formula	symmetry	system	theory	result
Mn2Au3Al	P4mm	-	mBEEF	net magnetic moment μ 1.44 Bohr magnetons per atom
CoIrPt4Al8	C2/m	-0.8% biaxial strain in the (010) plane	DFT (r2SCAN)	average volume per atom 14.7 Å^3/atom
SnAgAu$_{2}$	R3m, no. 160	on the lattice of Au2CuSn	BEEF-vdW	electronic density of states near the Fermi level (within about 0.2 eV) 0.311 states/eV per atom; mean Fermi speed 10.23 10⁵ m/s
PtNiCo$_{2}$W$_{2}$Ti$_{2}$	Cmmm, no. 65	+1% biaxial strain in the (001) plane, other dimensions held	DFT (r2SCAN)	mean NN distance 2.602 Å; minimum distance from Pt to its nearest neighbors 2.659 Å; longest Pt–X distance (X = first-shell neighbor) 2.816 Å